First-principles data

## tetragonal Ag6InSn (P4/mmm)
PBE results
remark: doubtful: the k-mesh, or the interpolation on it, may be too coarse
density of states N(E) averaged over approximately EF ± 0.4 eV: 0.255 states/eV per atom

## NbWSe2Te2 (P-6m2), neutral W vacancy, 24-atom cell
rev-vdW-DF2 results
density of states N(E) averaged over approximately EF ± 0.4 eV: 0.639 states/eV per atom

## TaW2MoS8 (P-6m2), Te substituting for S (site 4 of 4), 1 in 24
PBEsol results
density of states N(E) averaged over approximately EF ± 0.4 eV: 0.189 states/eV per atom

## trigonal Sr2In2GaPb (P3m1)
PBE+D3 results
remark: doubtful
density of states N(E) averaged over approximately EF ± 0.4 eV: 0.452 states/eV per atom

## orthorhombic TiTaAl6 (Cmmm), substitutional Sn on the Al site (site 3 of 3), under +1.5% of biaxial strain in the (001) plane ({110} on the underlying tetragonal axes), 1 in 24
PBE results
density of states N(E) averaged over approximately EF ± 0.4 eV: 0.298 states/eV per atom

## cubic Sr2RuFeO6 (Fm-3m), substitutional Ga on the Fe site, 1 in 4
PBE results
remark: not the ground state; doubtful
density of states N(E) averaged over approximately EF ± 0.4 eV: 0.382 states/eV per atom
spin polarization near the Fermi level: 26.05 %
M_tot per cell: 23.27 μ_B

## trigonal ordered Sn0.5Si1.5GeC (P3m1), neutral antisite Ge on the Sn sublattice, 32-atom cell
r2SCAN results
remark: doubtful
density of states N(E) averaged over approximately EF ± 0.4 eV: 0.097 states/eV per atom

## tetragonal NbCo2Al (P4/mmm)
LDA results
density of states N(E) averaged over approximately EF ± 0.4 eV: 0.806 states/eV per atom

## Fe5ZnO8 (F-43m)
PBE+U results
remark: not the ground state
density of states N(E) averaged over approximately EF ± 0.4 eV: 0.223 states/eV per atom
spin polarization near the Fermi level: -99.99 %
maximum site-projected spin moment: 4.108 μ_B

## monoclinic VNbC2 (C2/m)
revPBE results
density of states N(E) averaged over approximately EF ± 0.4 eV: 0.460 states/eV per atom

## monoclinic Y2Al3SnSi (Cm), substitutional As on the Sn site, 1 in 4
r2SCAN results
density of states N(E) averaged over approximately EF ± 0.4 eV: 0.270 states/eV per atom

## rhombohedral Hf6ZrC4N3 (R3m)
r2SCAN results
density of states N(E) averaged over approximately EF ± 0.4 eV: 0.190 states/eV per atom

## Ba2LaCu3O7 (Pmmm), N substituting for O (site 2 of 4), 7.14% N
RPBE results
density of states N(E) averaged over approximately EF ± 0.4 eV: 0.389 states/eV per atom

## Ti8Si7Ge (P2/m)
PBEsol results
density of states N(E) averaged over approximately EF ± 0.4 eV: 0.631 states/eV per atom

## Ni4GaAl3 (P4/mmm)
PBEsol results
density of states N(E) averaged over approximately EF ± 0.4 eV: 0.425 states/eV per atom

## tetragonal TiAu2 (I4/mmm), under -0.8% of biaxial strain in the (001) plane
PBEsol results
density of states N(E) averaged over approximately EF ± 0.4 eV: 0.636 states/eV per atom
spin polarization near the Fermi level: 21.00 %
maximum site-projected spin moment: 0.239 μ_B

## trigonal TaNbVN3 (P3m1), substitutional C on the N site (next to 3 Ta and 3 V), 1 in 12
LDA results
remark: doubtful
density of states N(E) averaged over approximately EF ± 0.4 eV: 0.236 states/eV per atom

## rhombohedral Pt3CuAl4 (R3)
r2SCAN results
density of states N(E) averaged over approximately EF ± 0.4 eV: 0.205 states/eV per atom

## hexagonal SrCuP (P63/mmc), neutral antisite Cu on the P sublattice, 24-atom cell
PBEsol results
remark: doubtful
density of states N(E) averaged over approximately EF ± 0.4 eV: 0.249 states/eV per atom

## tetragonal Ag2NiSn (P4/nmm), substitutional Cd on the Ag site (13-fold site), 25% Cd
LDA results
density of states N(E) averaged over approximately EF ± 0.4 eV: 0.427 states/eV per atom

## hexagonal Fe3Sn, substitutional Zn on the Sn site, 16.7% Zn
PBE results
density of states N(E) averaged over approximately EF ± 0.4 eV: 0.686 states/eV per atom
spin polarization near the Fermi level: -27.68 %
M_tot per cell: 42.17 μ_B
maximum site-projected spin moment: 2.421 μ_B

## trigonal ordered WTaS1.5Te1.5Se (P3m1)
LDA results
density of states N(E) averaged over approximately EF ± 0.4 eV: 0.497 states/eV per atom

## cubic BaHg (Pm-3m), neutral Hg monovacancy, 32-atom cell
PBEsol results
density of states N(E) averaged over approximately EF ± 0.4 eV: 0.716 states/eV per atom

## HfTi3NbN5 (Imm2)
LDA results
density of states N(E) averaged over approximately EF ± 0.4 eV: 0.438 states/eV per atom